First-principles data

Compound  Symmetry  System  Theory  Remark  Defect formation enthalpy ΔH_f [eV]
monoclinic Ge₄Si  No. 8  neutral germanium vacancy (site 5 of 8), 50-atom supercell, Ge-rich conditions  optPBE-vdW  doubtful: it includes the strain energy of another functional's geometry  2.24
rhombohedral Ga₇N₃As₄  No. 146  neutral gallium vacancy (site 1 of 3), relative to the pure elements, supercell of 42 atoms  r2SCAN meta-GGA  -  2.97
orthorhombic La₅SnGe₂  No. 69  neutral interstitial oxygen atom, relative to the pure elements, supercell of 32 atoms  r2SCAN meta-GGA  -  -6.47
monoclinic Ti₁₀PdSb₅  No. 5  neutral antimony vacancy (next to 10 Ti), relative to the pure elements, supercell of 32 atoms  BEEF-vdW  doubtful: it includes the strain energy of another functional's geometry  3.79
TiSnS4  P-3m1  neutral S vacancy (site 1 of 4), 36-atom cell, from the pure elements  r²SCAN+D3(BJ)  -  1.98
La2RhSi3  P6/mmm  neutral N interstitial, 24-atom cell, from the pure elements  DFT (PBEsol)  -  -0.26
tetragonal Sr₂Pd₃AgBi₄  No. 115  neutral palladium on the bismuth site (site 3 of 3), relative to the pure elements, supercell of 30 atoms  vdW-DF-cx  doubtful: it includes the strain energy of another functional's geometry  1.47
cubic Be₄CoAl  No. 216  neutral beryllium on the aluminum site, relative to the pure elements, supercell of 48 atoms  TM  -  1.07
triclinic Cd₅HgS₄Te₂  No. 1  neutral native cadmium interstitial, relative to the pure elements, supercell of 24 atoms  DFT (PBEsol)  -  0.98
trigonal TlGeVCl₆  No. 149  neutral interstitial hydrogen atom, relative to the pure elements, supercell of 27 atoms  MACE-MPA-0 (machine-learned potential)  -  0.67
tetragonal Ta₃Si₂  No. 127  neutral tantalum on the silicon site, 30-atom supercell, Si-rich conditions  HSE06 hybrid DFT  doubtful: it includes the strain energy of another functional's geometry  4.90
Zr8In2C3N3  P-3m1  neutral N vacancy (site 2 of 2), 48-atom cell, from the pure elements  r2SCAN meta-GGA  -  4.30